Relaxed structures from a DFT study of Si on In's site at the In core of the Lomer edge dislocation in InP (F-43m)

They can include metastable forms and reference structures, such as a clean host or a free molecule. Learned potentials proposed many of the starting structures, and made any amorphous part.

The defect in the dipole's cell (In279P280Si, charge -1), relaxed in r2SCAN:
560
Lattice="20.6708 -20.9767 -2.0937 20.6722 20.9767 2.0832 0 0 16.707" pbc="T T T"
In 20.702 -18.763 -0.005
P 22.863 -17.262 -0.007
P 18.737 -17.199 -0.004
In 21.268 -12.775 -0.006
In 25.407 -12.828 -0.015
In 17.207 -12.652 -0.004
In 13.132 -12.459 -0.001
P 27.553 -11.365 -0.01
P 23.359 -11.277 -0.01
P 19.282 -11.206 -0.005
P 11.021 -11.104 0.003
P 15.228 -11.101 0.001
In 8.941 -6.928 -0.006
In 13.08 -6.903 -0.013
In 17.179 -6.826 -0.01
In 21.202 -6.747 -0.006
In 25.362 -6.74 -0.007
In 29.589 -6.665 -0.007
In 33.793 -6.664 -0.007
P 10.997 -5.52 -0.013
P 6.96 -5.396 -0.031
P 15.096 -5.42 -0.015
P 19.121 -5.231 -0.007
P 23.233 -5.229 -0.007
P 27.416 -5.182 -0.007
P 35.966 -5.181 -0.01
P 31.69 -5.079 -0.008
In 9.681 -1.178 -0.049
In 12.416 -1.229 -0.001
In 5.714 -0.851 0.008
In 1.563 -0.767 0.001
In 16.326 -0.845 -0.001
In 20.476 -0.766 -0.004
In 24.686 -0.736 -0.004
In 28.952 -0.655 -0.008
In 34.433 -0.656 -0.008
In 38.698 -0.735 -0.01
P 9.072 -2.557 2.041
P 20.23 -20.207 2.082
In 23.124 -15.789 2.082
In 19.008 -15.738 2.085
P 25.284 -14.328 2.081
P 21.116 -14.246 2.084
P 17.114 -14.081 2.086
In 19.292 -9.755 2.081
In 23.373 -9.773 2.082
In 27.549 -9.812 2.08
In 11.021 -9.693 2.085
In 15.208 -9.686 2.082
P 8.92 -8.322 2.086
P 13.111 -8.307 2.079
P 25.453 -8.264 2.081
P 17.264 -8.249 2.08
P 21.317 -8.231 2.081
P 29.616 -8.226 2.08
In 11.011 -4.12 2.085
In 7.068 -4.006 2.083
In 14.984 -4.013 2.083
In 18.902 -3.769 2.084
In 23.018 -3.742 2.082
In 27.268 -3.665 2.082
In 36.114 -3.664 2.079
In 31.692 -3.521 2.08
P 12.967 -2.581 2.086
P 5.249 -2.285 2.09
P 16.791 -2.281 2.085
P 20.879 -2.222 2.083
P 25.043 -2.209 2.083
P 38.339 -2.208 2.077
P 29.359 -2.115 2.08
P 34.022 -2.115 2.08
In 8.516 2.004 2.091
In 13.54 2.008 2.088
In 4.213 2.18 2.089
In 17.834 2.183 2.086
In 22.011 2.213 2.085
In 26.09 2.252 2.083
In 37.297 2.251 2.079
In 29.915 2.748 2.084
In 33.469 2.746 2.079
P 11.024 3.198 2.087
P 6.467 3.596 2.084
P 15.584 3.607 2.085
P 19.855 3.718 2.086
P 23.977 3.776 2.084
P 27.808 4.067 2.084
P 35.577 4.066 2.079
P 31.693 4.465 2.082
In 8.944 8.001 2.086
In 13.099 8.004 2.086
In 17.315 8.165 2.084
In 21.449 8.206 2.085
In 25.505 8.322 2.085
In 29.584 8.518 2.084
P 11.021 9.592 2.085
P 15.162 9.616 2.086
P 19.364 9.711 2.084
P 23.435 9.775 2.086
P 27.484 9.871 2.086
In 17.349 14.239 2.085
In 21.509 14.231 2.084
In 25.546 14.168 2.068
P 19.478 15.749 2.083
P 23.591 15.745 2.085
In 20.703 -18.764 4.171
P 22.863 -17.263 4.171
P 18.737 -17.201 4.172
In 21.264 -12.772 4.173
In 25.406 -12.827 4.178
In 17.2 -12.643 4.172
In 13.129 -12.451 4.174
P 27.552 -11.364 4.171
P 23.357 -11.276 4.175
P 19.278 -11.2 4.172
P 11.021 -11.092 4.175
P 15.222 -11.088 4.173
In 8.948 -6.918 4.175
In 13.087 -6.908 4.174
In 17.188 -6.832 4.173
In 21.207 -6.749 4.17
In 25.364 -6.741 4.17
In 29.59 -6.666 4.168
In 33.793 -6.665 4.169
P 11.012 -5.525 4.176
P 6.94 -5.422 4.174
P 15.108 -5.43 4.173
P 19.128 -5.234 4.172
P 23.238 -5.23 4.17
P 27.418 -5.183 4.17
P 35.964 -5.182 4.167
P 31.69 -5.079 4.169
In 9.648 -1.23 4.178
In 12.388 -1.222 4.174
In 1.561 -0.766 4.177
In 5.716 -0.845 4.174
In 16.323 -0.846 4.173
In 20.477 -0.768 4.172
In 24.687 -0.738 4.172
In 28.952 -0.656 4.169
In 34.431 -0.657 4.169
In 38.696 -0.736 4.166
P 7.933 0.608 4.176
P 14.108 0.612 4.174
P 3.751 0.736 4.176
P 18.29 0.737 4.172
P 22.482 0.768 4.172
P 26.688 0.836 4.17
P 36.696 0.837 4.167
P 30.574 1.37 4.172
P 32.808 1.367 4.167
In 11.023 4.799 4.175
In 6.661 5.094 4.176
In 15.389 5.102 4.174
In 19.593 5.193 4.175
In 23.705 5.237 4.173
In 27.696 5.499 4.173
In 35.69 5.498 4.168
In 31.693 5.815 4.171
P 8.922 6.431 4.175
P 13.123 6.434 4.174
P 17.435 6.658 4.174
P 21.602 6.735 4.175
P 25.598 6.893 4.174
P 29.589 7.131 4.173
P 33.797 7.131 4.172
In 11.02 11.159 4.174
In 15.163 11.169 4.175
In 19.345 11.214 4.172
In 23.429 11.233 4.168
In 27.495 11.28 4.17
P 17.261 12.716 4.173
P 25.458 12.742 4.16
P 13.095 12.753 4.175
P 21.402 12.753 4.172
In 19.692 17.236 4.173
In 23.808 17.21 4.173
P 21.831 18.756 4.172
P 20.233 -20.207 6.26
In 23.131 -15.791 6.26
In 19.011 -15.738 6.259
P 25.301 -14.346 6.27
P 21.121 -14.249 6.261
P 17.116 -14.082 6.257
In 19.291 -9.753 6.262
In 23.369 -9.766 6.26
In 27.55 -9.809 6.258
In 11.021 -9.692 6.265
In 15.207 -9.686 6.264
P 8.92 -8.322 6.264
P 13.11 -8.306 6.269
P 25.452 -8.262 6.259
P 17.262 -8.248 6.266
P 21.313 -8.226 6.261
P 29.617 -8.223 6.257
In 11.01 -4.12 6.267
In 7.067 -4.007 6.267
In 14.983 -4.013 6.263
In 18.902 -3.769 6.26
In 23.017 -3.742 6.259
In 27.267 -3.665 6.259
In 36.114 -3.664 6.256
In 31.692 -3.521 6.257
P 9.071 -2.558 6.314
P 12.966 -2.58 6.262
P 5.249 -2.285 6.258
P 16.791 -2.281 6.261
P 20.879 -2.222 6.26
P 25.043 -2.21 6.26
P 38.339 -2.208 6.255
P 29.359 -2.115 6.257
P 34.022 -2.115 6.258
In 8.516 2.004 6.259
In 13.54 2.008 6.26
In 4.213 2.18 6.263
In 17.833 2.182 6.26
In 22.011 2.212 6.261
In 26.09 2.25 6.259
In 37.297 2.25 6.256
In 29.915 2.747 6.26
In 33.469 2.745 6.255
P 11.024 3.198 6.263
P 6.467 3.596 6.267
P 15.584 3.606 6.262
P 19.855 3.717 6.262
P 23.977 3.774 6.26
P 27.808 4.066 6.26
P 35.577 4.064 6.255
P 31.693 4.462 6.258
In 8.943 8.001 6.264
In 13.1 8.004 6.262
In 17.317 8.166 6.264
In 21.456 8.214 6.261
In 25.507 8.328 6.261
In 29.585 8.525 6.258
P 11.021 9.592 6.264
P 15.163 9.616 6.263
P 19.366 9.712 6.262
P 23.442 9.788 6.261
P 27.485 9.879 6.259
In 17.348 14.238 6.262
In 21.506 14.233 6.26
In 25.531 14.152 6.258
P 19.474 15.749 6.261
P 23.587 15.744 6.259
In 20.711 -18.763 8.347
P 22.877 -17.269 8.349
P 18.744 -17.201 8.348
In 21.268 -12.774 8.348
In 25.405 -12.818 8.347
In 17.207 -12.651 8.346
In 13.132 -12.459 8.349
P 27.554 -11.362 8.346
P 23.355 -11.271 8.348
P 19.281 -11.205 8.347
P 11.021 -11.104 8.347
P 15.228 -11.101 8.345
In 21.201 -6.744 8.349
In 25.361 -6.738 8.347
In 29.589 -6.664 8.346
In 33.793 -6.664 8.346
P 23.233 -5.228 8.349
P 27.416 -5.181 8.348
P 35.966 -5.181 8.345
P 31.691 -5.078 8.346
In 12.411 -1.228 8.35
In 5.713 -0.851 8.34
In 16.324 -0.845 8.348
In 20.475 -0.767 8.348
In 24.685 -0.737 8.349
In 28.951 -0.656 8.346
In 34.433 -0.657 8.346
In 38.698 -0.736 8.343
P 18.289 0.739 8.349
P 22.48 0.768 8.349
P 26.687 0.836 8.348
P 36.698 0.837 8.345
P 30.574 1.369 8.349
P 32.808 1.367 8.344
In 11.023 4.804 8.344
In 19.59 5.191 8.35
In 23.704 5.236 8.348
In 27.696 5.498 8.348
In 35.691 5.497 8.342
In 31.694 5.815 8.345
P 21.6 6.733 8.347
P 25.597 6.893 8.347
P 29.589 7.13 8.344
P 33.798 7.13 8.343
In 19.346 11.216 8.349
In 27.495 11.28 8.347
P 21.402 12.754 8.349
In 19.692 17.236 8.349
In 23.807 17.209 8.345
P 21.831 18.756 8.348
In 8.941 -6.928 8.356
In 13.079 -6.903 8.362
In 17.177 -6.825 8.355
P 10.996 -5.52 8.365
P 6.959 -5.398 8.38
P 15.094 -5.418 8.363
P 19.119 -5.229 8.352
In 9.675 -1.181 8.405
In 1.563 -0.767 8.352
P 7.925 0.613 8.356
P 14.111 0.618 8.353
P 3.754 0.735 8.352
In 6.679 5.064 8.373
In 15.386 5.097 8.352
P 8.924 6.431 8.355
P 13.123 6.434 8.351
P 17.432 6.655 8.353
In 11.021 11.162 8.35
In 15.163 11.17 8.351
In 23.429 11.234 8.353
P 17.261 12.716 8.351
P 25.458 12.742 8.357
P 13.096 12.754 8.351
P 20.255 -20.21 10.436
In 23.131 -15.79 10.435
In 19.012 -15.739 10.436
P 25.293 -14.332 10.434
P 21.122 -14.249 10.436
P 17.117 -14.083 10.435
In 19.296 -9.758 10.436
In 23.371 -9.766 10.436
In 27.551 -9.808 10.434
In 11.023 -9.709 10.438
In 15.219 -9.703 10.435
P 8.919 -8.343 10.435
P 13.118 -8.333 10.432
P 17.267 -8.256 10.437
P 25.453 -8.261 10.435
P 21.315 -8.226 10.437
P 29.617 -8.222 10.434
In 18.887 -3.764 10.44
In 23.009 -3.739 10.437
In 27.263 -3.663 10.436
In 36.117 -3.663 10.433
In 31.691 -3.519 10.435
P 5.252 -2.284 10.432
P 16.771 -2.272 10.445
P 20.866 -2.219 10.439
P 25.036 -2.208 10.438
P 38.344 -2.207 10.432
P 29.356 -2.114 10.435
P 34.024 -2.115 10.435
In 13.524 2.012 10.437
In 4.228 2.174 10.44
In 17.826 2.183 10.437
In 22.007 2.212 10.437
In 26.088 2.252 10.435
In 37.301 2.252 10.432
In 29.915 2.748 10.437
In 33.47 2.746 10.431
P 11.03 3.205 10.437
P 15.575 3.6 10.444
P 19.849 3.715 10.439
P 23.974 3.774 10.436
P 27.807 4.066 10.436
P 35.579 4.064 10.431
P 31.694 4.464 10.433
In 8.948 8.006 10.439
In 13.099 8.006 10.438
In 17.316 8.167 10.439
In 21.449 8.207 10.436
In 25.505 8.323 10.435
In 29.584 8.518 10.433
P 11.023 9.596 10.44
P 15.162 9.617 10.44
P 19.364 9.712 10.437
P 23.435 9.775 10.434
P 27.484 9.871 10.431
In 17.349 14.239 10.439
In 21.508 14.231 10.437
In 25.545 14.167 10.449
P 19.478 15.749 10.438
P 23.59 15.744 10.433
In 11.021 -4.146 10.466
In 7.067 -3.996 10.486
In 14.968 -4.005 10.457
P 12.937 -2.568 10.459
In 8.571 1.957 10.451
P 6.508 3.549 10.474
P 9.099 -2.509 10.616
In 20.711 -18.764 12.524
P 22.877 -17.269 12.521
P 18.744 -17.201 12.525
In 21.269 -12.774 12.524
In 25.405 -12.818 12.522
In 17.207 -12.652 12.525
In 13.133 -12.46 12.527
P 27.554 -11.362 12.522
P 23.356 -11.272 12.524
P 19.282 -11.206 12.524
P 11.022 -11.106 12.528
P 15.228 -11.101 12.527
In 8.946 -6.956 12.529
In 13.103 -6.946 12.527
In 17.191 -6.837 12.526
In 21.204 -6.746 12.525
In 25.362 -6.738 12.524
In 29.589 -6.664 12.523
In 33.793 -6.663 12.523
P 11.019 -5.575 12.529
P 6.937 -5.459 12.529
P 15.103 -5.443 12.526
P 19.122 -5.23 12.526
P 23.234 -5.228 12.524
P 27.416 -5.181 12.524
P 35.965 -5.181 12.521
P 31.69 -5.078 12.523
Si 9.567 -1.376 12.53
In 12.233 -1.259 12.529
In 5.752 -0.879 12.526
In 1.59 -0.769 12.53
In 16.25 -0.84 12.527
In 20.446 -0.764 12.526
In 24.674 -0.736 12.526
In 28.948 -0.655 12.523
In 34.437 -0.655 12.523
In 38.709 -0.735 12.52
P 8.137 0.396 12.528
P 13.971 0.579 12.528
P 3.804 0.726 12.53
P 18.237 0.73 12.526
P 22.459 0.765 12.526
P 26.679 0.836 12.524
P 36.707 0.837 12.521
P 30.574 1.37 12.525
P 32.809 1.368 12.52
In 11.025 4.806 12.528
In 6.671 5.093 12.529
In 15.387 5.102 12.527
In 19.59 5.192 12.527
In 23.703 5.236 12.524
In 27.695 5.498 12.525
In 35.692 5.496 12.519
In 31.694 5.814 12.522
P 8.927 6.436 12.528
P 13.123 6.436 12.528
P 17.433 6.658 12.527
P 21.599 6.733 12.525
P 25.597 6.892 12.524
P 29.589 7.129 12.522
P 33.799 7.129 12.521
In 11.021 11.163 12.528
In 15.162 11.17 12.528
In 19.343 11.215 12.526
In 23.417 11.22 12.523
In 27.491 11.266 12.523
P 17.26 12.716 12.527
P 25.448 12.721 12.52
P 13.095 12.755 12.528
P 21.4 12.753 12.525
In 19.697 17.236 12.527
In 23.808 17.201 12.521
P 21.84 18.757 12.526
P 9.105 -2.507 14.448
P 20.233 -20.206 14.613
In 23.131 -15.792 14.609
In 19.012 -15.739 14.614
P 21.122 -14.25 14.612
P 25.302 -14.346 14.6
P 17.117 -14.083 14.614
In 19.297 -9.759 14.613
In 23.371 -9.767 14.612
In 27.551 -9.809 14.611
In 11.023 -9.709 14.619
In 15.219 -9.702 14.618
P 8.92 -8.343 14.622
P 13.118 -8.332 14.623
P 17.267 -8.256 14.615
P 25.453 -8.262 14.612
P 21.315 -8.227 14.613
P 29.617 -8.223 14.611
In 11.025 -4.147 14.592
In 7.071 -3.994 14.571
In 14.971 -4.007 14.597
In 18.888 -3.765 14.613
In 23.009 -3.74 14.612
In 27.264 -3.663 14.612
In 36.117 -3.662 14.61
In 31.691 -3.519 14.611
P 12.941 -2.569 14.598
P 5.255 -2.283 14.622
P 16.772 -2.272 14.609
P 20.866 -2.219 14.612
P 25.036 -2.208 14.613
P 38.344 -2.207 14.608
P 29.356 -2.114 14.611
P 34.024 -2.114 14.611
In 8.57 1.956 14.607
In 13.524 2.013 14.618
In 4.228 2.174 14.619
In 17.826 2.183 14.615
In 22.007 2.212 14.614
In 26.088 2.252 14.613
In 37.301 2.252 14.609
In 29.915 2.748 14.614
In 33.471 2.746 14.608
P 11.03 3.204 14.619
P 6.508 3.549 14.584
P 15.575 3.6 14.61
P 19.849 3.715 14.614
P 23.974 3.774 14.613
P 27.807 4.066 14.613
P 35.579 4.065 14.608
P 31.694 4.464 14.611
In 8.948 8.006 14.617
In 13.099 8.006 14.617
In 17.316 8.167 14.616
In 21.449 8.206 14.614
In 25.503 8.321 14.614
In 29.584 8.516 14.612
P 11.023 9.596 14.617
P 15.162 9.617 14.617
P 19.364 9.712 14.614
P 23.435 9.776 14.614
P 27.483 9.868 14.612
In 25.514 14.132 14.612
In 17.348 14.238 14.616
In 21.505 14.23 14.614
P 19.476 15.749 14.615
P 23.588 15.743 14.613
P 7.926 0.613 16.702
P 14.113 0.619 16.703
P 3.754 0.735 16.707
P 18.29 0.74 16.703
P 22.48 0.769 16.703
P 26.687 0.837 16.701
P 36.698 0.839 16.698
P 30.574 1.37 16.702
P 32.808 1.369 16.697
In 11.022 4.804 16.713
In 6.679 5.064 16.686
In 15.385 5.096 16.702
In 19.59 5.19 16.703
In 23.703 5.235 16.702
In 27.695 5.498 16.702
In 35.692 5.496 16.697
In 31.694 5.814 16.7
P 8.924 6.43 16.702
P 13.123 6.434 16.704
P 17.431 6.654 16.702
P 21.599 6.732 16.702
P 25.597 6.892 16.703
P 29.589 7.129 16.701
P 33.799 7.129 16.7
In 11.021 11.162 16.706
In 15.162 11.17 16.705
In 19.344 11.215 16.703
In 23.417 11.22 16.705
In 27.491 11.266 16.701
P 17.26 12.716 16.704
P 25.448 12.721 16.704
P 13.095 12.754 16.705
P 21.4 12.753 16.703
In 19.697 17.237 16.702
In 23.809 17.203 16.704
P 21.841 18.757 16.701
